Within PBEsol ΔSCF on r2SCAN+rVV10 geometries, a surface Ru atom (bonded to 6 Al and 4 Ru, and to Cl of the adsorbate; 0.1 Å above the adsorbate-free surface's top heavy atom; one of 2 alike) beside intact adsorbed SiCl4 on clean RuAl(110) slab (coverage 1.00 per nm²) (remark: its lab check passed, but had no case like this; its calibration, in a metal, may not carry over; at best metastable, as a reacted form is lower) is found to have a Ru 3d5/2 core-level binding energy (CLBE, Fermi-level reference, aligned to one measured peak) of 278.69 eV. the gas-phase reaction Al(CH3)2F → Al(CH3)F + CH3 was studied in r2SCAN+rVV10//PBE0-D3(BJ) (remark: not checked against measurements), where its ΔH_rxn at 298 K equals 322.5 kJ mol⁻¹. one Ga atom on free-standing graphene with a divacancy whose 4 rim atoms are replaced by N (where it lands, in a periodic sheet of 70 atoms) was studied in r2SCAN+rVV10, where its WF, atom side equals 3.60 eV. Within scalar-relativistic PBE0, an isolated pair of neutral Cu and Sb atoms (lowest electronic state found, head-on collision, by centre-of-mass energy) (remark: not checked against measurements) is found to have a distance of closest approach at 1 eV of 1.861 Å, a distance of closest approach at 3 eV of 1.761 Å, a distance of closest approach at 10 eV of 1.577 Å, a distance of closest approach at 30 eV of 1.358 Å, a distance of closest approach at 100 eV of 1.100 Å and a distance of closest approach at 300 eV of 0.871 Å.